Relaxed structures from a DFT study of these cases:
- atomic N on the stepped Ru(10-15) surface; 1.0 N atoms/nm²
- subsurface interstitial N under the stepped Ru(10-15) surface; 1.0 N atoms/nm²
- inward diffusion of N at the stepped Ru(10-15) surface; 1.0 N atoms/nm²
- outward diffusion of N at the stepped Ru(10-15) surface; 1.0 N atoms/nm²
- the transition state for diffusion of N into the stepped Ru(10-15) surface; 1.0 N atoms/nm²

They can include metastable forms, forms that only their symmetry keeps from distorting, and reference structures, such as a clean host or a free molecule. Many lattices were held, and may come from another functional. Learned potentials proposed many of the starting structures, and made any amorphous part.

A slab (1 N and 78 Ru atoms), relaxed in rev-vdW-DF2 with the first 21 atoms held:
79
Lattice="12.5576 0 0 -0.8766 8.0795 0 0 0 23.3" pbc="T T F"
Ru 1.042 0.113 5.5
Ru 0.75 2.806 5.5
Ru 0.458 5.499 5.5
Ru 6.737 2.093 5.634
Ru 6.444 4.787 5.634
Ru 6.152 7.48 5.634
Ru 11.262 1.222 6.303
Ru 10.97 3.915 6.303
Ru 10.678 6.608 6.303
Ru 4.691 0.509 6.437
Ru 4.399 3.202 6.437
Ru 4.107 5.895 6.437
Ru 8.925 2.331 7.106
Ru 8.632 5.024 7.106
Ru 8.34 7.717 7.106
Ru 2.354 1.618 7.24
Ru 2.061 4.311 7.24
Ru 1.769 7.004 7.24
Ru 6.879 0.746 7.909
Ru 6.587 3.439 7.909
Ru 6.295 6.133 7.909
Ru -0.293 5.416 7.945
Ru 0.292 0.033 7.954
Ru 0 2.72 7.954
Ru 4.536 1.855 8.661
Ru 4.243 4.545 8.658
Ru 3.95 7.241 8.66
Ru 10.525 1.143 8.787
Ru 10.232 3.837 8.795
Ru 9.94 6.529 8.796
Ru 2.491 0.27 9.496
Ru 2.198 2.963 9.497
Ru 1.91 5.657 9.492
Ru 8.196 2.255 9.615
Ru 7.903 4.945 9.616
Ru 7.613 7.636 9.615
Ru -0.147 4.065 10.235
Ru -0.441 6.768 10.235
Ru 0.144 1.377 10.259
Ru 6.138 0.666 10.423
Ru 5.852 3.36 10.428
Ru 5.557 6.05 10.425
Ru 10.378 2.488 11.099
Ru 10.088 5.183 11.101
Ru 9.793 7.876 11.098
Ru 3.791 1.772 11.226
Ru 3.51 4.463 11.228
Ru 3.216 7.163 11.229
Ru 8.326 0.904 11.875
Ru 8.054 3.594 11.905
Ru 7.76 6.295 11.903
Ru 1.753 0.198 12.039
Ru 1.462 2.872 12.04
Ru 1.167 5.574 12.014
Ru 6.01 2.013 12.691
Ru 5.724 4.709 12.69
Ru 5.434 7.4 12.686
Ru 11.975 1.301 12.819
Ru 11.692 4.005 12.822
Ru 11.402 6.68 12.822
Ru 3.916 0.425 13.538
Ru 3.626 3.116 13.536
Ru 3.343 5.809 13.525
Ru 9.345 5.102 13.644
Ru 9.615 2.403 13.656
Ru 9.032 7.794 13.652
Ru 1.322 4.282 14.209
Ru 1.043 6.869 14.209
Ru 1.657 1.542 14.281
Ru 7.56 0.82 14.362
Ru 7.266 3.51 14.361
Ru 6.974 6.205 14.359
Ru 11.728 2.735 15.031
Ru 11.661 5.354 14.988
Ru 11.167 7.927 15.031
Ru 5.321 1.936 15.111
Ru 5.035 4.632 15.114
Ru 4.741 7.324 15.107
N 0.358 1.404 15.709

A slab (1 N and 78 Ru atoms), relaxed in rev-vdW-DF2 with the first 21 atoms held:
79
Lattice="12.5576 0 0 -0.8766 8.0795 0 0 0 23.3" pbc="T T F"
Ru 1.042 0.113 5.5
Ru 0.75 2.806 5.5
Ru 0.458 5.499 5.5
Ru 6.737 2.093 5.634
Ru 6.444 4.787 5.634
Ru 6.152 7.48 5.634
Ru 11.262 1.222 6.303
Ru 10.97 3.915 6.303
Ru 10.678 6.608 6.303
Ru 4.691 0.509 6.437
Ru 4.399 3.202 6.437
Ru 4.107 5.895 6.437
Ru 8.925 2.331 7.106
Ru 8.632 5.024 7.106
Ru 8.34 7.717 7.106
Ru 2.354 1.618 7.24
Ru 2.061 4.311 7.24
Ru 1.769 7.004 7.24
Ru 6.879 0.746 7.909
Ru 6.587 3.439 7.909
Ru 6.295 6.133 7.909
Ru 0.293 0.03 7.946
Ru 0.001 2.723 7.947
Ru -0.291 5.416 7.949
Ru 4.538 1.854 8.661
Ru 4.244 4.546 8.662
Ru 3.951 7.242 8.662
Ru 10.531 1.142 8.793
Ru 10.239 3.838 8.793
Ru 9.944 6.53 8.792
Ru 2.501 0.27 9.497
Ru 2.208 2.965 9.496
Ru 1.912 5.658 9.49
Ru 8.193 2.253 9.613
Ru 7.9 4.946 9.616
Ru 7.608 7.638 9.617
Ru 0.142 1.377 10.25
Ru -0.145 4.071 10.251
Ru -0.437 6.765 10.252
Ru 6.146 0.665 10.434
Ru 5.853 3.361 10.434
Ru 5.551 6.053 10.418
Ru 10.37 2.49 11.09
Ru 10.081 5.184 11.089
Ru 9.788 7.875 11.089
Ru 3.794 1.774 11.233
Ru 3.508 4.46 11.243
Ru 3.215 7.168 11.242
Ru 8.34 0.91 11.904
Ru 8.048 3.596 11.904
Ru 7.754 6.291 11.914
Ru 1.746 0.192 12.013
Ru 1.453 2.88 12.012
Ru 1.165 5.576 12.017
Ru 6.01 2.015 12.695
Ru 5.708 4.704 12.711
Ru 5.415 7.404 12.711
Ru 11.985 1.307 12.813
Ru 11.698 3.997 12.813
Ru 11.399 6.69 12.814
Ru 3.92 0.425 13.549
Ru 3.626 3.118 13.549
Ru 3.33 5.81 13.484
Ru 9.634 2.41 13.644
Ru 9.337 5.102 13.646
Ru 9.042 7.795 13.646
Ru 1.557 1.529 14.238
Ru 1.273 4.225 14.228
Ru 0.975 6.92 14.228
Ru 7.048 6.215 14.344
Ru 7.586 0.832 14.364
Ru 7.294 3.508 14.366
Ru 11.875 2.658 14.962
Ru 11.583 5.347 14.962
Ru 11.285 8.042 14.962
Ru 5.327 1.94 15.116
Ru 5.046 4.568 15.189
Ru 4.741 7.392 15.188
N 4.68 5.957 16.316

A slab (1 N and 78 Ru atoms), relaxed in rev-vdW-DF2 with the first 21 atoms held:
79
Lattice="12.5576 0 0 -0.8766 8.0795 0 0 0 23.3" pbc="T T F"
Ru 1.042 0.113 5.5
Ru 0.75 2.806 5.5
Ru 0.458 5.499 5.5
Ru 6.737 2.093 5.634
Ru 6.444 4.787 5.634
Ru 6.152 7.48 5.634
Ru 11.262 1.222 6.303
Ru 10.97 3.915 6.303
Ru 10.678 6.608 6.303
Ru 4.691 0.509 6.437
Ru 4.399 3.202 6.437
Ru 4.107 5.895 6.437
Ru 8.925 2.331 7.106
Ru 8.632 5.024 7.106
Ru 8.34 7.717 7.106
Ru 2.354 1.618 7.24
Ru 2.061 4.311 7.24
Ru 1.769 7.004 7.24
Ru 6.879 0.746 7.909
Ru 6.587 3.439 7.909
Ru 6.295 6.133 7.909
Ru 0.291 0.034 7.947
Ru -0.002 2.729 7.951
Ru -0.293 5.417 7.951
Ru 4.536 1.856 8.66
Ru 4.243 4.542 8.659
Ru 3.948 7.238 8.664
Ru 10.527 1.15 8.793
Ru 10.226 3.834 8.787
Ru 9.939 6.529 8.79
Ru 2.492 0.271 9.489
Ru 2.203 2.963 9.493
Ru 1.91 5.652 9.493
Ru 8.187 2.258 9.619
Ru 7.897 4.938 9.619
Ru 7.603 7.645 9.617
Ru -0.428 6.772 10.24
Ru 0.147 1.383 10.254
Ru -0.158 4.076 10.261
Ru 6.134 0.662 10.415
Ru 5.851 3.356 10.433
Ru 5.534 6.045 10.411
Ru 10.372 2.498 11.096
Ru 10.086 5.206 11.094
Ru 9.787 7.914 11.057
Ru 3.797 1.768 11.227
Ru 3.508 4.456 11.228
Ru 3.21 7.153 11.221
Ru 8.329 0.912 11.911
Ru 8.04 3.594 11.922
Ru 7.737 6.305 11.888
Ru 1.755 0.193 12.015
Ru 1.45 2.89 12.019
Ru 1.165 5.575 12.017
Ru 6.001 1.995 12.712
Ru 5.721 4.696 12.705
Ru 5.427 7.382 12.695
Ru 11.99 1.322 12.833
Ru 11.456 6.691 12.82
Ru 11.702 3.978 12.859
N 9.482 6.062 12.88
Ru 3.926 0.409 13.524
Ru 3.634 3.1 13.519
Ru 3.338 5.799 13.521
Ru 9.676 2.357 13.609
Ru 9.02 7.831 13.775
Ru 1.573 1.526 14.239
Ru 1.312 4.217 14.246
Ru 0.989 6.931 14.24
Ru 9.353 4.801 14.268
Ru 7.559 0.773 14.371
Ru 7.185 3.486 14.431
Ru 6.932 6.169 14.421
Ru 11.921 2.648 15.01
Ru 11.672 5.323 15.047
Ru 11.321 8.053 14.995
Ru 5.294 1.895 15.127
Ru 4.993 4.593 15.124
Ru 4.735 7.301 15.112

A slab (1 N and 78 Ru atoms), relaxed in rev-vdW-DF2 with the first 21 atoms held:
79
Lattice="12.5576 0 0 -0.8766 8.0795 0 0 0 23.3" pbc="T T F"
Ru 1.042 0.113 5.5
Ru 0.75 2.806 5.5
Ru 0.458 5.499 5.5
Ru 6.737 2.093 5.634
Ru 6.444 4.787 5.634
Ru 6.152 7.48 5.634
Ru 11.262 1.222 6.303
Ru 10.97 3.915 6.303
Ru 10.678 6.608 6.303
Ru 4.691 0.509 6.437
Ru 4.399 3.202 6.437
Ru 4.107 5.895 6.437
Ru 8.925 2.331 7.106
Ru 8.632 5.024 7.106
Ru 8.34 7.717 7.106
Ru 2.354 1.618 7.24
Ru 2.061 4.311 7.24
Ru 1.769 7.004 7.24
Ru 6.879 0.746 7.909
Ru 6.587 3.439 7.909
Ru 6.295 6.133 7.909
Ru 0.292 0.03 7.949
Ru -0.005 2.724 7.953
Ru -0.297 5.414 7.955
Ru 4.534 1.854 8.658
Ru 4.245 4.548 8.661
Ru 3.951 7.24 8.658
Ru 10.524 1.145 8.79
Ru 10.237 3.837 8.793
Ru 9.94 6.528 8.791
Ru 2.492 0.27 9.495
Ru 2.196 2.955 9.485
Ru 1.901 5.664 9.485
Ru 8.199 2.251 9.615
Ru 7.903 4.948 9.613
Ru 7.612 7.638 9.612
Ru 0.137 1.375 10.246
Ru -0.448 6.764 10.246
Ru -0.165 4.068 10.267
Ru 6.146 0.666 10.428
Ru 5.847 3.355 10.424
Ru 5.558 6.057 10.426
Ru 10.377 2.492 11.101
Ru 10.082 5.178 11.102
Ru 9.793 7.876 11.097
Ru 3.802 1.761 11.221
Ru 3.53 4.469 11.185
Ru 3.215 7.173 11.221
Ru 8.341 0.904 11.893
Ru 8.038 3.596 11.88
Ru 7.753 6.293 11.898
Ru 1.744 0.188 12.044
Ru 1.461 2.88 12.012
Ru 1.169 5.578 12.014
Ru 5.996 2.016 12.706
Ru 5.735 4.71 12.69
Ru 5.411 7.397 12.708
Ru 11.986 1.304 12.814
Ru 11.399 6.688 12.814
Ru 11.706 3.996 12.878
N 2.109 4.316 13.348
Ru 3.915 0.424 13.537
Ru 9.592 2.405 13.648
Ru 3.67 3.053 13.553
Ru 3.363 5.885 13.553
Ru 9.033 7.793 13.65
Ru 9.298 5.093 13.654
Ru 1.544 1.47 14.282
Ru 0.947 6.973 14.28
Ru 7.572 0.821 14.356
Ru 7.279 3.506 14.359
Ru 6.983 6.217 14.365
Ru 0.961 4.193 14.823
Ru 11.706 2.527 15.02
Ru 11.389 5.431 15.02
Ru 11.264 8.036 14.981
Ru 5.339 1.942 15.139
Ru 5.079 4.637 15.128
Ru 4.757 7.324 15.142

A slab (1 N and 78 Ru atoms), relaxed in rev-vdW-DF2 with the first 21 atoms held:
79
Lattice="12.5576 0 0 -0.8766 8.0795 0 0 0 23.3" pbc="T T F"
Ru 1.042 0.113 5.5
Ru 0.75 2.806 5.5
Ru 0.458 5.499 5.5
Ru 6.737 2.093 5.634
Ru 6.444 4.787 5.634
Ru 6.152 7.48 5.634
Ru 11.262 1.222 6.303
Ru 10.97 3.915 6.303
Ru 10.678 6.608 6.303
Ru 4.691 0.509 6.437
Ru 4.399 3.202 6.437
Ru 4.107 5.895 6.437
Ru 8.925 2.331 7.106
Ru 8.632 5.024 7.106
Ru 8.34 7.717 7.106
Ru 2.354 1.618 7.24
Ru 2.061 4.311 7.24
Ru 1.769 7.004 7.24
Ru 6.879 0.746 7.909
Ru 6.587 3.439 7.909
Ru 6.295 6.133 7.909
Ru 0.304 0.01 7.94
Ru 0.007 2.746 7.941
Ru -0.29 5.417 7.951
Ru 4.539 1.855 8.664
Ru 4.251 4.554 8.662
Ru 3.959 7.234 8.661
Ru 10.518 1.142 8.777
Ru 10.245 3.859 8.79
Ru 9.959 6.508 8.789
Ru 2.511 0.257 9.514
Ru 2.214 2.977 9.511
Ru 1.92 5.658 9.508
Ru 8.162 2.254 9.62
Ru 7.897 4.944 9.618
Ru 7.58 7.63 9.62
Ru 0.268 1.39 10.123
Ru -0.135 4.086 10.282
Ru -0.424 6.75 10.283
Ru 6.149 0.666 10.434
Ru 5.853 3.362 10.436
Ru 5.559 6.049 10.44
Ru 10.258 2.601 11.04
Ru 9.699 7.739 11.039
Ru 10.119 5.185 11.12
Ru 3.793 1.772 11.25
Ru 3.502 4.467 11.245
Ru 3.215 7.157 11.247
N 11.504 1.247 11.47
Ru 8.341 0.905 11.936
Ru 8.037 3.588 11.945
Ru 7.744 6.299 11.946
Ru 1.176 5.576 12.046
Ru 1.771 0.199 12.083
Ru 1.481 2.876 12.083
Ru 6.015 2.017 12.711
Ru 5.707 4.709 12.716
Ru 5.437 7.398 12.712
Ru 11.697 3.994 12.919
Ru 11.403 6.691 12.919
Ru 12.08 1.314 13.242
Ru 3.357 5.811 13.549
Ru 3.943 0.422 13.553
Ru 3.654 3.126 13.551
Ru 9.628 2.419 13.703
Ru 9.355 5.103 13.651
Ru 9.048 7.786 13.7
Ru 1.307 4.24 14.283
Ru 1.017 6.907 14.282
Ru 7.559 0.82 14.388
Ru 1.707 1.545 14.371
Ru 7.264 3.515 14.392
Ru 6.974 6.203 14.393
Ru 5.325 1.935 15.138
Ru 5.037 4.633 15.147
Ru 11.631 5.351 15.054
Ru 4.747 7.326 15.138
Ru 11.935 2.773 15.185
Ru 11.383 7.934 15.183

A slab (1 N and 78 Ru atoms), relaxed in rev-vdW-DF2 with the first 21 atoms held:
79
Lattice="12.5576 0 0 -0.8766 8.0795 0 0 0 23.3" pbc="T T F"
Ru 1.042 0.113 5.5
Ru 0.75 2.806 5.5
Ru 0.458 5.499 5.5
Ru 6.737 2.093 5.634
Ru 6.444 4.787 5.634
Ru 6.152 7.48 5.634
Ru 11.262 1.222 6.303
Ru 10.97 3.915 6.303
Ru 10.678 6.608 6.303
Ru 4.691 0.509 6.437
Ru 4.399 3.202 6.437
Ru 4.107 5.895 6.437
Ru 8.925 2.331 7.106
Ru 8.632 5.024 7.106
Ru 8.34 7.717 7.106
Ru 2.354 1.618 7.24
Ru 2.061 4.311 7.24
Ru 1.769 7.004 7.24
Ru 6.879 0.746 7.909
Ru 6.587 3.439 7.909
Ru 6.295 6.133 7.909
Ru 0.303 0.023 7.947
Ru 0.009 2.733 7.947
Ru -0.294 5.417 7.964
Ru 10.439 1.133 8.604
Ru 4.546 1.855 8.67
Ru 4.254 4.555 8.668
Ru 3.965 7.237 8.668
Ru 10.227 3.856 8.814
Ru 9.94 6.505 8.813
Ru 2.518 0.255 9.506
Ru 2.222 2.983 9.503
Ru 1.915 5.657 9.507
Ru 8.183 2.257 9.64
Ru 7.911 4.946 9.639
Ru 7.601 7.631 9.64
Ru 0.359 1.4 10.341
Ru -0.136 4.085 10.292
Ru -0.424 6.753 10.292
Ru 6.153 0.666 10.447
N 11.044 1.199 10.354
Ru 5.852 3.361 10.446
Ru 5.567 6.051 10.447
Ru 10.11 5.184 11.129
Ru 3.513 4.471 11.248
Ru 3.227 7.158 11.248
Ru 3.812 1.774 11.256
Ru 10.313 2.628 11.325
Ru 9.76 7.724 11.324
Ru 8.331 0.904 11.968
Ru 8.014 3.593 11.953
Ru 7.722 6.291 11.953
Ru 1.792 0.17 12.069
Ru 1.494 2.909 12.069
Ru 1.183 5.577 12.068
Ru 6.008 2.016 12.728
Ru 5.696 4.704 12.738
Ru 5.423 7.398 12.728
Ru 12.001 1.303 12.907
Ru 11.726 4.026 12.906
Ru 11.438 6.663 12.905
Ru 3.935 0.423 13.56
Ru 3.644 3.121 13.56
Ru 3.354 5.815 13.562
Ru 9.339 5.101 13.722
Ru 9.612 2.423 13.785
Ru 9.031 7.777 13.786
Ru 1.591 1.532 14.288
Ru 1.307 4.227 14.306
Ru 1.013 6.921 14.305
Ru 7.55 0.817 14.422
Ru 7.245 3.516 14.416
Ru 6.955 6.197 14.415
Ru 11.91 2.651 15.041
Ru 11.323 8.046 15.041
Ru 11.596 5.347 15.05
Ru 5.313 1.934 15.154
Ru 5.012 4.628 15.162
Ru 4.726 7.327 15.155

A slab (1 N and 78 Ru atoms), relaxed in rev-vdW-DF2 with the first 21 atoms held:
79
Lattice="12.5576 0 0 -0.8766 8.0795 0 0 0 23.3" pbc="T T F"
Ru 1.042 0.113 5.5
Ru 0.75 2.806 5.5
Ru 0.458 5.499 5.5
Ru 6.737 2.093 5.634
Ru 6.444 4.787 5.634
Ru 6.152 7.48 5.634
Ru 11.262 1.222 6.303
Ru 10.97 3.915 6.303
Ru 10.678 6.608 6.303
Ru 4.691 0.509 6.437
Ru 4.399 3.202 6.437
Ru 4.107 5.895 6.437
Ru 8.925 2.331 7.106
Ru 8.632 5.024 7.106
Ru 8.34 7.717 7.106
Ru 2.354 1.618 7.24
Ru 2.061 4.311 7.24
Ru 1.769 7.004 7.24
Ru 6.879 0.746 7.909
Ru 6.587 3.439 7.909
Ru 6.295 6.133 7.909
Ru -0.293 5.421 7.947
Ru 0.29 0.035 7.951
Ru 0 2.724 7.95
Ru 4.535 1.849 8.659
Ru 4.24 4.546 8.664
Ru 3.952 7.242 8.66
Ru 10.518 1.141 8.788
Ru 10.231 3.836 8.79
Ru 9.942 6.536 8.793
Ru 2.494 0.27 9.493
Ru 2.201 2.959 9.493
Ru 1.907 5.658 9.489
Ru 8.19 2.245 9.62
Ru 7.895 4.952 9.618
Ru 7.603 7.644 9.618
Ru -0.136 4.079 10.239
Ru 0.133 1.383 10.26
Ru -0.438 6.77 10.254
Ru 6.142 0.663 10.433
Ru 5.826 3.353 10.41
Ru 5.549 6.049 10.415
Ru 10.377 2.514 11.094
Ru 10.079 5.222 11.057
Ru 9.786 7.885 11.098
Ru 3.799 1.764 11.227
Ru 3.503 4.461 11.222
Ru 3.213 7.154 11.225
Ru 8.331 0.901 11.923
Ru 8.028 3.612 11.888
Ru 7.744 6.298 11.911
Ru 1.741 0.197 12.02
Ru 1.456 2.882 12.018
Ru 1.171 5.58 12.014
Ru 6.012 2.004 12.704
Ru 5.719 4.69 12.696
Ru 5.417 7.383 12.711
Ru 11.749 3.999 12.819
Ru 11.405 6.708 12.832
Ru 11.994 1.285 12.858
N 9.774 3.381 12.881
Ru 3.926 0.408 13.517
Ru 3.629 3.107 13.521
Ru 3.34 5.797 13.521
Ru 9.089 7.744 13.612
Ru 9.31 5.142 13.784
Ru 1.604 1.524 14.246
Ru 1.282 4.238 14.24
Ru 0.989 6.912 14.238
Ru 9.641 2.111 14.261
Ru 7.475 0.794 14.431
Ru 7.222 3.476 14.422
Ru 6.972 6.163 14.371
Ru 11.959 2.629 15.043
Ru 11.614 5.36 14.995
Ru 11.334 8.033 15.008
Ru 5.282 1.902 15.123
Ru 5.024 4.611 15.112
Ru 4.706 7.283 15.126

A slab (1 N and 78 Ru atoms), relaxed in rev-vdW-DF2 with the first 21 atoms held:
79
Lattice="12.5576 0 0 -0.8766 8.0795 0 0 0 23.3" pbc="T T F"
Ru 1.042 0.113 5.5
Ru 0.75 2.806 5.5
Ru 0.458 5.499 5.5
Ru 6.737 2.093 5.634
Ru 6.444 4.787 5.634
Ru 6.152 7.48 5.634
Ru 11.262 1.222 6.303
Ru 10.97 3.915 6.303
Ru 10.678 6.608 6.303
Ru 4.691 0.509 6.437
Ru 4.399 3.202 6.437
Ru 4.107 5.895 6.437
Ru 8.925 2.331 7.106
Ru 8.632 5.024 7.106
Ru 8.34 7.717 7.106
Ru 2.354 1.618 7.24
Ru 2.061 4.311 7.24
Ru 1.769 7.004 7.24
Ru 6.879 0.746 7.909
Ru 6.587 3.439 7.909
Ru 6.295 6.133 7.909
Ru 0.294 0.03 7.948
Ru -0.29 5.42 7.949
Ru 0.003 2.722 7.95
Ru 4.538 1.854 8.661
Ru 4.246 4.548 8.656
Ru 3.954 7.241 8.661
Ru 10.531 1.143 8.79
Ru 10.236 3.836 8.788
Ru 9.946 6.531 8.789
Ru 2.505 0.271 9.501
Ru 2.207 2.961 9.492
Ru 1.912 5.66 9.491
Ru 8.195 2.255 9.615
Ru 7.892 4.945 9.606
Ru 7.612 7.636 9.613
Ru -0.149 4.073 10.243
Ru 0.146 1.377 10.252
Ru -0.435 6.764 10.253
Ru 6.144 0.667 10.433
Ru 5.851 3.356 10.437
Ru 5.559 6.056 10.438
Ru 10.38 2.485 11.083
Ru 10.074 5.183 11.079
Ru 9.796 7.881 11.084
Ru 3.8 1.767 11.239
Ru 3.501 4.468 11.215
Ru 3.214 7.166 11.241
Ru 8.343 0.906 11.889
Ru 8.049 3.602 11.912
Ru 7.757 6.29 11.912
Ru 1.761 0.192 12.023
Ru 1.453 2.883 12.013
Ru 1.161 5.576 12.013
Ru 6.015 2.012 12.713
Ru 5.729 4.709 12.684
Ru 5.43 7.406 12.714
Ru 11.992 1.301 12.809
Ru 11.687 3.999 12.807
Ru 11.398 6.693 12.812
Ru 3.596 3.046 13.534
Ru 3.288 5.878 13.537
Ru 3.957 0.43 13.588
Ru 9.635 2.415 13.636
Ru 9.361 5.106 13.618
Ru 9.05 7.79 13.642
Ru 1.554 1.532 14.24
Ru 1.218 4.22 14.23
Ru 0.97 6.921 14.239
N 4.478 4.574 14.332
Ru 7.614 0.827 14.35
Ru 7.365 3.467 14.389
Ru 7.06 6.274 14.39
Ru 11.86 2.647 14.962
Ru 11.572 5.354 14.965
Ru 11.275 8.04 14.968
Ru 5.41 1.897 15.172
Ru 4.814 7.39 15.172
Ru 5.634 4.697 15.75

A slab (1 N and 78 Ru atoms), relaxed in rev-vdW-DF2 with the first 21 atoms held:
79
Lattice="12.5576 0 0 -0.8766 8.0795 0 0 0 23.3" pbc="T T F"
Ru 1.042 0.113 5.5
Ru 0.75 2.806 5.5
Ru 0.458 5.499 5.5
Ru 6.737 2.093 5.634
Ru 6.444 4.787 5.634
Ru 6.152 7.48 5.634
Ru 11.262 1.222 6.303
Ru 10.97 3.915 6.303
Ru 10.678 6.608 6.303
Ru 4.691 0.509 6.437
Ru 4.399 3.202 6.437
Ru 4.107 5.895 6.437
Ru 8.925 2.331 7.106
Ru 8.632 5.024 7.106
Ru 8.34 7.717 7.106
Ru 2.354 1.618 7.24
Ru 2.061 4.311 7.24
Ru 1.769 7.004 7.24
Ru 6.879 0.746 7.909
Ru 6.587 3.439 7.909
Ru 6.295 6.133 7.909
Ru 0.002 2.726 7.949
Ru -0.29 5.414 7.948
Ru 0.291 0.03 7.955
Ru 4.539 1.854 8.661
Ru 4.243 4.547 8.657
Ru 3.954 7.242 8.661
Ru 10.533 1.144 8.797
Ru 10.24 3.836 8.792
Ru 9.947 6.531 8.797
Ru 2.489 0.27 9.483
Ru 2.205 2.964 9.499
Ru 1.914 5.656 9.499
Ru 8.191 2.253 9.609
Ru 7.897 4.945 9.612
Ru 7.609 7.636 9.611
Ru 0.15 1.376 10.253
Ru -0.14 4.072 10.269
Ru -0.434 6.764 10.252
Ru 6.146 0.666 10.435
Ru 5.855 3.362 10.429
Ru 5.561 6.05 10.428
Ru 10.366 2.486 11.081
Ru 10.075 5.184 11.084
Ru 9.784 7.875 11.09
Ru 3.793 1.761 11.215
Ru 3.507 4.467 11.231
Ru 3.205 7.17 11.214
Ru 8.353 0.906 11.889
Ru 8.051 3.597 11.901
Ru 7.756 6.293 11.898
Ru 1.766 0.19 12.022
Ru 1.45 2.883 12.019
Ru 1.159 5.574 12.019
Ru 5.994 2.023 12.706
Ru 5.732 4.71 12.709
Ru 5.411 7.39 12.707
Ru 11.978 1.309 12.818
Ru 11.668 3.993 12.795
Ru 11.397 6.684 12.816
Ru 3.946 0.427 13.536
Ru 3.65 3.098 13.543
Ru 3.356 5.84 13.545
Ru 9.64 2.404 13.641
Ru 9.338 5.103 13.649
Ru 9.045 7.798 13.641
Ru 1.551 1.485 14.237
Ru 0.957 6.959 14.238
Ru 7.573 0.822 14.349
Ru 1.296 4.23 14.344
Ru 7.279 3.513 14.364
Ru 6.991 6.208 14.363
Ru 11.897 2.663 14.96
N 3.122 4.427 15.037
Ru 11.601 5.342 14.955
Ru 11.273 8.04 14.967
Ru 5.382 1.897 15.147
Ru 4.79 7.38 15.148
Ru 5.075 4.635 15.193

A slab (1 N and 78 Ru atoms), relaxed in rev-vdW-DF2 with the first 21 atoms held:
79
Lattice="12.5576 0 0 -0.8766 8.0795 0 0 0 23.3" pbc="T T F"
Ru 1.042 0.113 5.5
Ru 0.75 2.806 5.5
Ru 0.458 5.499 5.5
Ru 6.737 2.093 5.634
Ru 6.444 4.787 5.634
Ru 6.152 7.48 5.634
Ru 11.262 1.222 6.303
Ru 10.97 3.915 6.303
Ru 10.678 6.608 6.303
Ru 4.691 0.509 6.437
Ru 4.399 3.202 6.437
Ru 4.107 5.895 6.437
Ru 8.925 2.331 7.106
Ru 8.632 5.024 7.106
Ru 8.34 7.717 7.106
Ru 2.354 1.618 7.24
Ru 2.061 4.311 7.24
Ru 1.769 7.004 7.24
Ru 6.879 0.746 7.909
Ru 6.587 3.439 7.909
Ru 6.295 6.133 7.909
Ru 0.281 0.03 7.949
Ru -0.007 2.725 7.957
Ru -0.298 5.414 7.957
Ru 4.565 1.944 8.646
Ru 4 7.159 8.647
Ru 4.249 4.549 8.686
Ru 10.531 1.144 8.805
Ru 10.242 3.84 8.803
Ru 9.949 6.527 8.801
Ru 2.374 0.257 9.524
Ru 2.17 2.993 9.5
Ru 1.886 5.621 9.501
Ru 8.188 2.249 9.626
Ru 7.904 4.946 9.622
Ru 7.605 7.641 9.627
N 4.316 0.469 10.029
Ru 0.144 1.374 10.27
Ru -0.162 4.069 10.284
Ru -0.442 6.767 10.269
Ru 6.275 0.681 10.444
Ru 5.877 3.399 10.464
Ru 5.593 6.021 10.465
Ru 10.355 2.492 11.109
Ru 10.063 5.178 11.108
Ru 9.778 7.872 11.107
Ru 3.737 1.873 11.329
Ru 3.483 4.465 11.262
Ru 3.176 7.054 11.329
Ru 8.358 0.906 11.938
Ru 8.052 3.603 11.928
Ru 7.761 6.29 11.929
Ru 1.452 2.879 12.045
Ru 1.159 5.58 12.045
Ru 1.706 0.186 12.082
Ru 6.009 2.018 12.741
Ru 5.709 4.708 12.738
Ru 5.426 7.399 12.742
Ru 11.971 1.309 12.846
Ru 11.387 6.684 12.846
Ru 11.661 3.993 12.851
Ru 3.914 0.427 13.607
Ru 3.622 3.121 13.616
Ru 3.328 5.811 13.617
Ru 9.622 2.414 13.677
Ru 9.326 5.1 13.676
Ru 9.04 7.788 13.678
Ru 1.549 1.537 14.277
Ru 1.245 4.224 14.268
Ru 0.964 6.912 14.278
Ru 7.568 0.822 14.396
Ru 7.271 3.514 14.391
Ru 6.982 6.21 14.39
Ru 11.866 2.654 15.004
Ru 11.567 5.346 15.001
Ru 11.279 8.042 14.995
Ru 5.337 1.941 15.163
Ru 5.052 4.636 15.166
Ru 4.75 7.328 15.161
